Computed values

rev-vdW-DF2 gives the CH2CO/Mo(321) adsorption system a minimum adsorbate–surface C–Mo distance of 2.11 Å, a minimum adsorbate–surface H–Mo distance of 2.13 Å, a minimum adsorbate–surface O–Mo distance of 1.99 Å, a maximum C–H bond distance in the adsorbate of 1.14 Å, a r(C–C) within the adsorbate of 1.48 Å and an adsorbate C–O bond length of 1.36 Å.